Relaxed structures from a DFT study of interstitial N in Mg3CdTe4 (P-43m)

They can include metastable forms and reference structures, such as a clean host or a free molecule. Learned potentials proposed many of the starting structures, and made any amorphous part.

A periodic cell (Cd6Mg18NTe24, charge -3), relaxed in r2SCAN+rVV10 with forces of up to 0.12 eV/Å left:
49
Lattice="6.4584 -6.4584 6.4584 6.4584 -6.4584 -6.4584 6.4584 12.9167 0" pbc="T T T"
Te 8.104 1.622 -4.856
Te 7.794 -4.832 -4.778
Te 11.205 -1.407 -4.766
Te 11.177 4.718 -4.849
Mg 10.165 -6.022 -3.729
Mg 9.63 6.423 -3.281
Mg 12.966 3.293 -3.223
Mg 6.406 -3.154 -3.133
Mg 9.592 0.041 -3.112
Te 4.794 1.633 -1.955
Te 8.221 -7.978 -1.815
Te 14.402 -1.796 -1.817
Te 11.204 8.035 -1.671
Te 17.658 1.538 -1.643
Te 11.316 1.709 -1.647
Te 8.049 4.816 -1.624
Te 7.92 -1.488 -1.48
Te 11.259 -4.846 -1.367
Cd 12.955 -0.069 -0.151
Cd 6.545 -6.481 -0.147
Mg 16.04 -3.246 -0.124
Mg 16.081 3.258 -0.112
Cd 12.978 -6.587 -0.023
Mg 9.61 -3.149 0.006
Cd 19.261 -0.05 0.036
Mg 9.744 3.266 0.016
Cd 6.408 6.49 0.032
Mg 9.663 9.62 -0.007
Cd 6.08 0.34 0.356
Mg 3.672 2.718 0.429
Te 11.221 -8.164 1.603
Te 8.033 -4.833 1.596
Te 11.302 -1.574 1.591
N 4.807 1.594 1.58
Te 14.523 1.619 1.555
Te 11.347 4.899 1.592
Te 8.073 8.077 1.646
Te 4.823 -1.961 1.691
Te 8.386 1.624 1.681
Mg 5.969 2.695 2.726
Mg 9.638 -6.485 3.115
Mg 12.917 -3.217 3.11
Mg 12.919 3.235 3.176
Mg 9.606 6.362 3.231
Mg 9.693 -0.105 3.331
Mg 6.511 -3.299 3.353
Te 11.315 1.659 4.793
Te 14.529 4.821 4.831
Te 8.233 -1.823 4.971

A periodic cell (Cd6Mg18NTe24, charge -1), relaxed in r2SCAN+rVV10 with forces of up to 0.13 eV/Å left:
49
Lattice="6.4584 -6.4584 6.4584 6.4584 -6.4584 -6.4584 6.4584 12.9167 0" pbc="T T T"
Te 8.063 -4.802 -4.864
Te 11.22 -1.564 -4.909
Te 11.179 4.877 -4.899
Te 8.164 1.595 -4.745
Mg 12.887 3.381 -3.254
Mg 6.433 -3.324 -3.171
Mg 9.76 0.026 -3.163
Mg 9.633 6.523 -3.246
Mg 12.349 -3.377 -3.108
Mg 9.905 -5.909 -3.02
N 10.761 -4.301 -2.169
Te 14.384 -1.592 -1.788
Te 8.185 -7.919 -1.745
Te 8.021 -1.584 -1.705
Te 4.864 1.596 -1.712
Te 7.978 4.85 -1.735
Te 11.276 1.769 -1.602
Te 11.208 8.095 -1.541
Te 12.255 -4.741 -0.651
Mg 9.806 -3.395 -0.581
Mg 15.952 -3.182 -0.089
Mg 16.074 3.232 -0.131
Cd 6.417 6.527 -0.069
Mg 3.21 -3.069 0.041
Cd 6.465 0 0.027
Cd 12.861 -0.005 -0.019
Mg 3.288 3.151 -0.041
Mg 9.51 3.26 -0.004
Cd 12.917 6.409 -0.002
Cd 13.191 -7.136 0.237
Te 8.175 -4.767 1.407
Te 11.081 -1.59 1.482
Te 14.496 1.676 1.575
Te 11.188 4.847 1.596
Te 8.02 8.198 1.587
Te 11.169 -8.307 1.724
Te 7.889 1.749 1.719
Te 4.759 -1.455 1.752
Mg 6.471 -3.251 3.041
Mg 12.79 -3.193 3.031
Mg 9.671 -6.386 3.112
Mg 9.616 0.087 3.144
Mg 12.859 3.273 3.186
Mg 9.585 6.508 3.183
Te 4.82 -4.795 4.715
Te 8.224 -1.821 4.669
Te 8.068 -8.023 4.755
Te 11.203 1.705 4.784
Cd 12.869 6.486 6.417

A periodic cell (Cd6Mg18NTe24, charge +1, atomic moments summing to 1.2 μB), relaxed in r2SCAN+rVV10:
49
Lattice="6.4584 -6.4584 6.4584 6.4584 -6.4584 -6.4584 6.4584 12.9167 0" pbc="T T T"
Te 8.078 -4.795 -4.968
Te 11.268 4.809 -4.885
Te 8.158 1.687 -4.804
Mg 9.936 -6.2 -3.461
Mg 6.451 -3.323 -3.282
Mg 9.832 0.063 -3.255
Mg 13.026 3.354 -3.278
Mg 9.688 6.48 -3.329
N 11.285 -4.829 -2.688
Te 8.291 -7.89 -1.796
Te 14.357 -1.829 -1.796
Te 8.121 -1.625 -1.816
Te 4.835 1.623 -1.691
Te 11.366 1.739 -1.691
Te 8.094 4.868 -1.711
Te 11.276 8.059 -1.68
Te 11.232 -4.858 -0.75
Mg 16.118 -3.183 -0.11
Cd 6.495 -0.041 -0.123
Cd 12.963 -0.004 -0.146
Mg 16.115 3.244 -0.139
Mg 3.216 3.25 -0.125
Mg 9.685 3.27 -0.082
Cd 12.938 6.399 -0.114
Cd 6.479 6.494 -0.05
Mg 9.683 9.652 -0.046
Cd 13.301 -6.813 0.294
Mg 9.277 -2.856 0.314
Te 4.863 -1.655 1.527
Te 8.098 1.615 1.505
Te 14.555 1.641 1.519
Te 4.788 4.845 1.513
Te 11.244 -8.16 1.624
Te 11.319 -1.565 1.607
Te 11.291 4.823 1.565
Te 8.099 8.094 1.619
Te 8.024 -4.883 1.66
Mg 6.201 2.986 3.019
Mg 12.914 3.205 3.135
Mg 9.688 -6.48 3.237
Mg 6.317 -3.302 3.218
Mg 12.904 -3.205 3.224
Mg 9.702 0.091 3.175
Mg 9.585 6.332 3.175
Te 8.081 -1.656 4.654
Te 11.286 1.664 4.785
Te 14.55 4.77 4.759
Te 11.193 7.982 4.775
Cd 12.911 6.401 6.38

A periodic cell (Cd6Mg18NTe24, charge +3), relaxed in r2SCAN+rVV10:
49
Lattice="6.4584 -6.4584 6.4584 6.4584 -6.4584 -6.4584 6.4584 12.9167 0" pbc="T T T"
Te 11.238 -1.699 -4.765
Te 7.989 1.42 -4.794
N 8.204 -4.642 -4.591
Te 11.085 4.615 -4.649
Mg 9.383 -6.024 -3.466
Mg 6.8 -3.523 -3.44
Mg 6.576 3.158 -3.295
Mg 12.926 -3.226 -3.147
Mg 9.691 -0.043 -3.136
Mg 12.958 3.235 -3.071
Mg 9.582 6.472 -3.148
Te 8.126 -7.907 -1.697
Te 4.926 -4.868 -1.725
Te 11.201 -4.826 -1.662
Te 8.06 -1.736 -1.649
Te 11.269 1.604 -1.551
Te 8.096 11.235 -1.583
Te 11.338 -11.214 -1.475
Te 14.567 -1.65 -1.548
Te 7.909 4.811 -1.496
Te 4.649 1.683 -1.385
Mg 4.649 4.635 -1.077
Mg 9.584 -9.567 0.033
Mg 3.397 -3.251 -0.038
Cd 6.439 -0.194 0.047
Te 1.844 1.915 -0.022
Cd 12.85 6.391 0.046
Cd 12.627 -6.516 0.064
Mg 16.005 -3.4 0.062
Mg 9.629 -3.284 0.052
Cd 12.887 -0.044 0.084
Mg 9.653 3.198 0.064
Cd 6.61 6.534 0.482
Te 7.975 1.593 1.632
Te 14.528 1.629 1.643
Te 8.016 -4.842 1.694
Te 4.662 -1.508 1.741
Te 11.25 4.766 1.732
Te 11.307 -8.251 1.787
Te 11.238 -1.72 1.777
Te 8.276 8.238 1.787
Mg 9.717 0.152 3.093
Mg 9.661 -6.484 3.199
Mg 6.393 -3.166 3.187
Mg 12.877 3.11 3.274
Mg 9.73 6.449 3.332
Te 11.291 1.421 4.994
Te 8.12 -1.799 5.112
Cd 12.36 5.855 6.211

A periodic cell (Cd6Mg18NTe24, charge -2, atomic moments summing to 0.7 μB), relaxed in r2SCAN+rVV10 with forces of up to 0.14 eV/Å left:
49
Lattice="6.4584 -6.4584 6.4584 6.4584 -6.4584 -6.4584 6.4584 12.9167 0" pbc="T T T"
Te 7.771 -4.847 -4.776
Te 11.257 -1.328 -4.761
Te 11.185 4.73 -4.848
Mg 10.07 -6.129 -3.751
Mg 9.658 6.449 -3.281
Mg 6.443 3.218 -3.218
Mg 12.984 3.32 -3.219
Mg 6.416 -3.119 -3.14
Mg 9.593 0.085 -3.114
Te 8.247 -7.946 -1.806
Te 14.41 -1.783 -1.815
Te 11.251 8.054 -1.667
Te 4.817 1.635 -1.641
Te 17.662 1.582 -1.65
Te 11.347 1.707 -1.646
Te 8.072 4.846 -1.617
Te 8.073 11.278 -1.623
Te 11.267 -4.813 -1.542
Te 7.968 -1.493 -1.494
Mg 9.639 -9.623 -0.082
Cd 12.95 -6.542 -0.079
Cd 6.594 -6.44 -0.109
Mg 16.019 -3.242 -0.09
Cd 12.954 -0.08 -0.114
Mg 9.65 -3.156 -0.03
Cd 19.238 -0.057 -0.008
Mg 9.792 3.304 -0.019
Cd 6.443 6.56 -0.015
Mg 9.678 9.621 -0.034
Cd 6.218 0.262 0.471
Mg 3.596 2.84 0.621
Te 11.237 -8.089 1.62
Te 8.132 -4.819 1.64
Te 14.494 -4.827 1.624
Te 11.316 -1.63 1.63
Te 14.537 1.63 1.557
Te 11.364 4.927 1.593
Te 8.095 8.11 1.645
Te 4.872 -1.95 1.665
N 4.834 1.626 1.721
Te 8.423 1.634 1.656
Mg 6.124 2.855 2.709
Mg 9.696 -6.455 3.242
Mg 12.922 3.244 3.166
Mg 9.615 6.384 3.228
Mg 9.708 -0.122 3.34
Mg 6.559 -3.295 3.368
Te 11.289 1.685 4.783
Te 8.24 -1.801 5

A periodic cell (Cd6Mg18NTe24, atomic moments summing to 0.6 μB), relaxed in r2SCAN+rVV10 with forces of up to 0.18 eV/Å left:
49
Lattice="6.4584 -6.4584 6.4584 6.4584 -6.4584 -6.4584 6.4584 12.9167 0" pbc="T T T"
Te 11.18 -1.519 -4.951
Te 8.041 -4.756 -4.859
Te 11.167 4.845 -4.911
Te 8.158 1.643 -4.763
Mg 12.896 3.392 -3.25
Mg 9.645 6.511 -3.26
Mg 12.378 -3.3 -3.218
Mg 9.781 0.068 -3.16
Mg 9.864 -5.925 -3.064
Mg 6.392 -3.339 -3.129
N 10.846 -4.339 -2.169
Te 14.371 -1.605 -1.815
Te 8.186 -7.886 -1.738
Te 8.04 -1.58 -1.736
Te 4.824 1.624 -1.691
Te 8.004 4.859 -1.715
Te 11.295 1.774 -1.591
Te 11.195 8.068 -1.518
Te 12.399 -4.949 -0.926
Mg 9.796 -3.42 -0.593
Mg 16.001 -3.188 -0.175
Mg 16.068 3.233 -0.155
Mg 3.224 3.209 -0.071
Cd 6.442 6.557 -0.076
Mg 3.2 -3.08 0.04
Cd 6.456 -0.002 0.003
Cd 12.889 -0.004 -0.03
Cd 19.311 0.024 -0.016
Mg 9.543 3.271 0.004
Cd 12.921 6.419 0.03
Cd 13.261 -7.162 0.652
Te 8.178 -4.722 1.425
Te 11.141 -1.715 1.411
Te 14.51 1.667 1.566
Te 11.204 4.846 1.614
Te 8.022 8.201 1.604
Te 4.743 -1.434 1.731
Te 7.909 1.731 1.681
Te 11.077 -8.314 1.805
Mg 6.441 -3.204 3.068
Mg 12.81 -3.179 3.122
Mg 9.619 0.01 3.076
Mg 9.595 -6.363 3.178
Mg 12.869 3.256 3.177
Mg 9.597 6.512 3.177
Te 4.825 -4.793 4.724
Te 11.2 1.641 4.715
Te 8.081 -1.672 4.759
Te 14.493 4.879 4.785

A periodic cell (Cd6Mg18NTe24, charge +2, atomic moments summing to 0.6 μB), relaxed in r2SCAN+rVV10 with forces of up to 0.15 eV/Å left:
49
Lattice="6.4584 -6.4584 6.4584 6.4584 -6.4584 -6.4584 6.4584 12.9167 0" pbc="T T T"
Te 8.188 1.458 -4.911
Te 11.283 -1.749 -4.793
Te 11.193 4.821 -4.734
N 8.113 -4.681 -4.25
Mg 6.649 3.045 -3.36
Mg 9.379 -6.037 -3.272
Mg 6.707 -3.528 -3.247
Mg 9.714 -0.085 -3.179
Mg 12.932 -3.282 -3.144
Mg 12.906 3.269 -3.131
Mg 9.569 6.478 -3.137
Te 4.915 1.556 -1.735
Te 17.582 1.731 -1.683
Te 8.058 -7.94 -1.645
Te 11.268 -4.858 -1.566
Te 8.114 -1.731 -1.609
Te 1.622 -1.617 -1.605
Te 11.257 1.609 -1.593
Te 11.267 8.083 -1.615
Te 14.497 -1.634 -1.547
Te 7.941 4.763 -1.545
Mg 4.594 4.243 -1.049
Mg 9.586 -9.584 0.026
Mg 16.131 -3.251 0.008
Mg 3.308 -3.16 0.038
Cd 6.443 -0.127 -0.003
Cd 12.777 -6.556 0.108
Mg 9.687 -3.266 0.092
Cd 12.857 0.004 0.104
Mg 9.646 3.17 0.058
Cd 12.807 6.424 0.07
Te 1.911 1.873 0.312
Cd 6.514 6.521 0.271
Te 8.012 -4.827 1.676
Te 8.021 1.547 1.669
Te 14.515 1.658 1.664
Te 11.207 4.776 1.716
Te 8.131 8.213 1.696
Te 11.34 -8.287 1.756
Te 11.284 -1.711 1.812
Te 4.668 -1.427 1.752
Mg 9.676 -6.503 3.138
Mg 6.36 -3.176 3.178
Mg 9.667 0.038 3.209
Mg 9.579 6.428 3.243
Mg 12.868 3.176 3.276
Te 11.276 1.51 4.915
Te 8.125 -1.936 5.13
Cd 12.461 6.21 6.158

A periodic cell (Cd6Mg18NTe24, charge +3), relaxed in r2SCAN+rVV10 with forces of up to 0.25 eV/Å left:
49
Lattice="6.4584 -6.4584 6.4584 6.4584 -6.4584 -6.4584 6.4584 12.9167 0" pbc="T T T"
Cd 12.845 6.404 -6.328
Te 8.036 -4.829 -4.792
Te 11.284 -1.791 -4.663
Te 7.977 1.605 -4.733
Te 11.191 4.741 -4.622
Mg 13.009 3.143 -3.274
Mg 9.634 6.61 -3.319
Mg 6.379 -3.345 -3.163
Mg 9.64 -0.035 -3.243
Mg 9.546 -6.451 -3.124
Te 11.344 -4.868 -1.703
Te 8.06 -1.68 -1.56
Te 14.476 -1.747 -1.636
Te 17.677 1.571 -1.523
Te 4.839 1.685 -1.454
Te 14.33 4.805 -1.471
Te 8.041 11.249 -1.521
Te 11.075 1.684 -1.375
Te 8.077 4.673 -1.352
Te 11.258 7.873 -1.444
Mg 11.112 4.692 -1.126
Cd 5.908 -0.573 -0.178
Mg 9.811 -3.256 -0.012
Te 8.277 1.925 -0.025
Cd 12.813 -6.528 0.065
Mg 16.041 -3.279 0.089
Cd 12.853 -0.197 0.052
Mg 16.072 3.181 0.087
Mg 3.1 3.346 0.051
Cd 6.14 6.408 0.064
Mg 9.523 9.527 0.076
Cd 6.574 -6.399 0.531
Te 11.209 -8.157 1.747
Te 14.376 1.593 1.65
Te 11.179 4.736 1.676
Te 7.963 7.881 1.671
Te 8.244 -4.697 1.823
Te 4.602 -1.849 1.84
Te 11.085 -1.513 1.759
N 8.129 1.767 1.867
Mg 9.331 0.41 3.003
Mg 6.759 2.92 3.026
Mg 12.805 -3.177 3.212
Mg 12.854 3.226 3.326
Mg 9.651 6.392 3.325
Mg 9.689 -6.498 3.375
Mg 6.455 -3.254 3.429
Te 8.082 -1.468 4.782
Te 11.135 1.633 4.817

A periodic cell (Cd6Mg18NTe24, charge +2, atomic moments summing to 0.6 μB), relaxed in r2SCAN+rVV10:
49
Lattice="6.4584 -6.4584 6.4584 6.4584 -6.4584 -6.4584 6.4584 12.9167 0" pbc="T T T"
Cd 6.467 -6.427 -6.438
Te 8.038 -4.733 -4.791
Te 8.1 1.644 -4.845
Te 11.312 4.848 -4.803
Mg 10.14 0.374 -3.605
Mg 9.576 6.426 -3.336
Mg 12.945 3.293 -3.169
Mg 9.559 -6.308 -3.133
Mg 6.38 -3.293 -3.125
Mg 6.583 3.215 -3.091
Te 14.609 -1.607 -1.656
Te 11.029 8.123 -1.682
Te 11.453 -4.956 -1.631
Te 4.933 1.536 -1.627
Te 17.697 1.668 -1.58
Te 8.176 4.835 -1.563
Te 8.118 -8.048 -1.535
Te 11.328 1.672 -1.55
Te 7.948 -2.36 -0.85
Cd 12.452 6.152 -0.339
Mg 9.471 9.799 -0.07
Cd 13.092 -6.621 -0.01
Mg 16.177 -3.181 -0.001
Cd 12.996 -0.025 -0.018
Mg 3.316 3.106 0
Cd 6.456 6.432 -0.02
Mg 9.721 -9.647 0.132
Mg 9.669 3.21 0.078
Cd 6.384 -0.067 0.172
Mg 10.304 -3.674 0.476
Te 7.299 -4.318 1.122
Te 14.496 1.694 1.635
Te 4.875 4.729 1.644
Te 8.005 8.154 1.612
Te 11.367 -8.043 1.707
N 9.091 -4.82 1.664
Te 4.542 -1.555 1.678
Te 8.108 1.56 1.655
Te 11.207 4.842 1.735
Te 11.48 -1.599 1.766
Mg 9.69 -6.226 3.026
Mg 9.769 0.011 3.234
Mg 9.618 6.584 3.214
Mg 6.547 3.205 3.273
Mg 12.925 3.272 3.281
Mg 6.097 -2.829 3.533
Te 8.087 -7.872 4.677
Te 8.253 -1.737 4.777
Te 11.299 1.657 4.854

A periodic cell (Cd6Mg18NTe24, atomic moments summing to 0.6 μB), relaxed in r2SCAN+rVV10 with forces of up to 0.21 eV/Å left:
49
Lattice="6.4584 -6.4584 6.4584 6.4584 -6.4584 -6.4584 6.4584 12.9167 0" pbc="T T T"
Te 8.142 -4.953 -4.803
Te 11.329 -1.596 -4.813
Te 8.119 1.618 -4.825
Te 11.292 4.842 -4.783
Mg 6.45 -3.324 -3.33
Mg 9.836 -6.471 -3.2
Mg 9.742 0.039 -3.214
Mg 6.49 3.217 -3.249
Mg 9.673 6.493 -3.238
Mg 12.839 3.238 -3.11
Te 8.214 -1.821 -1.812
Te 11.472 -4.731 -1.735
Te 8.018 4.91 -1.671
Te 11.33 -11.255 -1.604
Te 8.14 -8.075 -1.643
Te 4.814 -4.81 -1.634
Te 1.651 -1.648 -1.649
Te 4.874 1.604 -1.641
Te 14.588 -1.455 -1.509
Te 11.083 1.754 -1.467
Cd 6.442 -0.312 -0.339
Cd 12.954 -6.446 -0.058
Mg 9.701 -9.669 0.008
Cd 6.467 -6.462 -0.033
Mg 9.786 -3.308 -0.049
Mg 16.116 -3.161 0.048
Cd 12.835 0.132 0.04
Cd 6.406 6.536 -0.023
Mg 9.634 9.644 0.025
Cd 6.472 12.876 -0.013
Mg 3.322 3.122 0.129
Mg 9.375 3.368 0.199
Te 11.32 -8.073 1.61
Te 8.145 -4.848 1.59
Te 4.86 -1.726 1.602
Te 11.308 -1.665 1.617
Te 11.249 4.9 1.629
Te 14.541 1.702 1.656
N 8.117 2.85 1.694
Te 8.012 8.12 1.695
Te 7.748 0.883 1.881
Mg 6.793 3.452 3.113
Mg 9.707 -6.473 3.216
Mg 6.528 -3.276 3.217
Mg 12.878 3.301 3.199
Mg 9.708 6.538 3.253
Mg 9.839 -0.23 3.453
Te 11.221 1.725 4.807
Te 8.144 -1.8 4.953

A periodic cell (Cd6Mg18NTe24, charge -2, atomic moments summing to 0.7 μB), relaxed in r2SCAN+rVV10 with forces of up to 0.17 eV/Å left:
49
Lattice="6.4584 -6.4584 6.4584 6.4584 -6.4584 -6.4584 6.4584 12.9167 0" pbc="T T T"
Te 11.269 4.847 -4.881
Te 8.139 -4.876 -4.815
Te 8.258 1.441 -4.655
Mg 9.626 6.491 -3.325
Mg 9.706 -6.565 -3.206
Mg 6.468 -3.311 -3.183
Mg 6.584 3.095 -3.161
Mg 12.904 3.298 -3.247
Mg 10.121 -0.323 -2.905
Mg 12.218 -2.863 -2.804
Te 8.003 -1.691 -1.588
N 11.022 -1.657 -1.65
Te 14.52 -1.675 -1.6
Te 4.861 1.504 -1.644
Te 11.223 1.926 -1.588
Te 8.159 4.828 -1.639
Te 14.538 4.796 -1.596
Te 11.255 8.012 -1.635
Te 11.318 -5.172 -1.505
Mg 10.183 -2.911 -0.251
Cd 12.344 -0.331 -0.304
Cd 6.47 6.514 -0.162
Mg 3.245 3.14 -0.104
Mg 9.682 9.656 -0.034
Cd 6.527 -6.404 0.071
Mg 16.049 -3.288 0.076
Cd 6.546 0.018 0.107
Mg 16.075 3.133 0.053
Cd 13.053 -6.599 0.168
Mg 9.585 3.264 0.177
Te 4.826 4.834 1.327
Te 8.246 -4.724 1.525
Te 14.393 1.502 1.517
Te 4.816 -1.705 1.609
Te 8.053 8.095 1.625
Te 11.266 -8.227 1.675
Te 11.284 4.901 1.687
Te 7.915 1.763 1.814
Te 11.31 -1.66 1.982
Mg 9.68 -6.464 3.147
Mg 6.497 -3.31 3.151
Mg 12.937 3.194 3.153
Mg 9.572 0.069 3.259
Mg 9.613 6.449 3.283
Te 8.068 -1.72 4.802
Te 11.231 1.725 4.798
Te 14.555 4.807 4.78
Te 11.274 8.098 4.807
Cd 6.469 -6.461 6.415

A periodic cell (Cd6Mg18NTe24, charge -2, atomic moments summing to 0.7 μB), relaxed in r2SCAN+rVV10 with forces of up to 0.29 eV/Å left:
49
Lattice="6.4584 -6.4584 6.4584 6.4584 -6.4584 -6.4584 6.4584 12.9167 0" pbc="T T T"
Te 11.192 4.744 -4.859
Te 7.843 -4.817 -4.761
Te 11.192 -1.397 -4.767
Mg 10.146 -6.087 -3.713
Mg 9.639 6.433 -3.282
Mg 12.955 3.297 -3.223
Mg 6.399 -3.151 -3.133
Mg 9.579 0.068 -3.117
Te 8.227 -7.972 -1.825
Te 14.394 -1.799 -1.831
Te 4.822 1.596 -1.846
Te 17.669 1.56 -1.651
Te 11.222 8.035 -1.662
Te 11.311 1.696 -1.641
Te 8.048 4.827 -1.622
Te 7.941 -1.504 -1.49
Te 11.249 -4.833 -1.43
Cd 6.547 -6.504 -0.131
Mg 16.039 -3.224 -0.118
Cd 12.953 -0.086 -0.138
Mg 16.075 3.261 -0.112
Cd 12.967 -6.572 -0.037
Mg 9.608 -3.167 0.014
Cd 19.284 -0.024 0.031
Mg 9.725 3.261 -0.005
Cd 6.406 6.505 0.015
Mg 9.652 9.618 -0.026
Cd 6.145 0.256 0.314
Mg 3.639 2.785 0.413
Te 11.23 -8.153 1.597
Te 8.057 -4.853 1.617
Te 14.539 -4.827 1.594
Te 11.294 -1.605 1.609
N 4.804 1.62 1.597
Te 8.305 1.591 1.649
Te 14.523 1.614 1.551
Te 11.326 4.875 1.592
Te 8.072 8.087 1.645
Te 4.856 -1.923 1.655
Mg 6.01 2.772 2.752
Mg 9.645 -6.515 3.154
Mg 12.925 -3.221 3.151
Mg 12.91 3.219 3.172
Mg 9.609 6.369 3.229
Mg 9.675 -0.123 3.324
Mg 6.534 -3.299 3.351
Te 11.278 1.653 4.78
Te 14.517 4.814 4.833
Te 8.229 -1.819 4.979

A periodic cell (Cd6Mg18NTe24, atomic moments summing to 0.6 μB), relaxed in r2SCAN+rVV10 with forces of up to 0.16 eV/Å left:
49
Lattice="6.4584 -6.4584 6.4584 6.4584 -6.4584 -6.4584 6.4584 12.9167 0" pbc="T T T"
Cd 6.518 -6.398 -6.403
Te 11.397 4.627 -4.984
Te 11.301 -1.582 -4.824
Te 7.86 -4.655 -4.632
Mg 9.608 6.128 -3.569
Mg 9.671 0.04 -3.252
Mg 13.058 3.116 -3.325
Mg 9.55 -6.318 -3.172
Mg 12.907 -3.18 -3.228
Mg 6.071 -3.026 -3.021
Te 8.023 -1.529 -1.655
Te 11.347 1.627 -1.687
Te 8.12 4.738 -1.658
Te 11.239 -4.733 -1.639
N 4.864 -3.656 -1.559
Te 1.675 -1.574 -1.601
Te 14.571 -1.615 -1.643
Te 4.718 1.694 -1.558
Te 14.539 4.784 -1.636
Te 11.209 7.279 -1.572
Mg 16.145 -3.323 -0.103
Mg 9.603 -3.151 -0.054
Mg 3.592 -3.025 -0.15
Mg 9.716 -9.695 -0.014
Cd 12.88 -6.388 -0.035
Cd 12.913 -0.014 0.006
Cd 6.436 0.087 0.033
Mg 9.746 3.17 -0.015
Cd 6.595 6.447 0.034
Mg 3.119 3.263 0.136
Cd 13.035 6.168 0.336
Te 8.347 8.148 1.472
Te 11.17 -7.953 1.572
Te 14.516 -4.78 1.627
Te 8.01 -4.719 1.633
Te 11.252 -1.646 1.615
Te 14.585 1.619 1.631
Te 8.109 1.678 1.663
Te 4.794 -1.44 1.769
Te 11.281 4.602 1.83
Mg 9.616 -6.355 3.224
Mg 9.665 -0.031 3.219
Mg 9.72 6.459 3.207
Mg 12.833 -3.256 3.253
Mg 6.383 -3.142 3.268
Mg 13.02 3.121 3.398
Te 4.843 -4.842 4.831
Te 11.32 1.493 4.84
Te 8.071 -1.613 4.861

A periodic cell (Cd6Mg18NTe24, atomic moments summing to 0.6 μB), relaxed in r2SCAN+rVV10:
49
Lattice="6.4584 -6.4584 6.4584 6.4584 -6.4584 -6.4584 6.4584 12.9167 0" pbc="T T T"
Te 11.307 4.84 -4.858
Te 11.289 -1.585 -4.757
Te 8.093 -4.97 -4.689
Te 8.133 1.818 -4.674
Mg 12.927 3.238 -3.258
Mg 9.695 6.45 -3.253
Mg 9.758 -6.584 -3.159
Mg 6.481 -3.255 -3.184
Mg 12.969 -3.148 -3.218
Mg 9.677 0.043 -3.18
Te 11.326 -4.805 -1.681
Te 4.717 1.682 -1.672
Te 8.082 -1.605 -1.619
Te 14.596 -1.568 -1.641
Te 11.289 1.686 -1.624
Te 14.591 4.73 -1.605
Te 8.081 4.905 -1.589
Te 11.29 8.059 -1.623
Te 8.051 11.191 -1.619
Cd 6.379 0.049 -0.055
Mg 9.819 -9.732 -0.021
Mg 9.709 -3.229 -0.039
Mg 16.159 -3.202 -0.029
Cd 12.944 0.055 -0.012
Mg 9.678 3.27 -0.005
Cd 12.908 6.366 -0.039
Cd 6.381 6.526 -0.016
Mg 9.704 9.657 0.01
Cd 12.825 -6.125 0.254
Mg 3.342 3.045 0.277
Te 8.158 -4.936 1.517
Te 4.868 -1.659 1.605
Te 11.287 -1.607 1.574
Te 8.013 1.701 1.557
Te 14.592 1.66 1.626
Te 8.081 8.08 1.624
Te 11.307 -8.089 1.694
Te 11.289 4.794 1.66
Mg 6.782 -3.1 3.043
Mg 9.41 -0.146 3.061
Mg 9.618 -6.534 3.25
Mg 12.845 3.117 3.249
Mg 9.749 6.512 3.222
Mg 12.856 -3.095 3.306
N 8.145 -1.65 3.541
Te 4.967 -4.749 4.691
Te 11.084 1.504 4.751
Te 7.765 -1.856 5.525
Cd 6.462 -6.43 6.396

A periodic cell (Cd6Mg18NTe24, charge -1), relaxed in r2SCAN+rVV10 with forces of up to 0.19 eV/Å left:
49
Lattice="6.4584 -6.4584 6.4584 6.4584 -6.4584 -6.4584 6.4584 12.9167 0" pbc="T T T"
Te 11.195 4.845 -4.912
Te 8.035 -4.891 -4.805
Te 11.255 -1.706 -4.814
Mg 12.935 3.312 -3.396
Mg 9.561 -0.041 -3.308
Mg 9.484 6.346 -3.267
Mg 9.746 -6.391 -3.195
Mg 6.486 -3.271 -3.138
Te 14.719 -1.772 -1.907
Te 11.191 1.758 -1.916
Te 8.141 -8.109 -1.71
Te 11.195 8.007 -1.687
Te 4.723 1.501 -1.584
Te 7.953 4.621 -1.644
Te 11.245 -4.702 -1.519
Te 8.228 -1.743 -1.522
Cd 13.154 0.197 -0.751
Cd 6.413 6.382 -0.072
Cd 12.928 6.427 -0.097
Mg 9.805 -9.62 -0.048
Cd 12.901 -6.426 -0.02
Mg 16.074 -3.334 0.008
Cd 6.497 -0.067 -0.05
Mg 9.624 3.107 -0.003
Mg 3.176 3.156 0.025
Mg 9.673 9.671 -0.038
Mg 9.923 -3.029 0.495
Te 14.635 1.695 1.475
Te 11.344 4.711 1.509
Te 8.073 -4.881 1.594
Te 4.801 -1.645 1.626
Te 8.071 8.047 1.558
Te 11.339 -8.094 1.692
Te 14.361 -4.75 1.704
Te 12.265 -0.7 1.664
Te 8.194 1.381 1.672
N 10.764 -2.196 2.136
Mg 9.783 6.413 3.033
Mg 12.343 -3.151 3.064
Mg 9.807 -0.618 3.051
Mg 6.484 3.064 3.139
Mg 9.584 -6.546 3.236
Mg 6.447 -3.285 3.184
Mg 12.806 2.986 3.176
Te 11.255 8.048 4.748
Te 11.104 1.448 4.804
Te 14.433 4.686 4.772
Te 8.002 -1.729 4.876
Cd 12.889 6.424 6.39
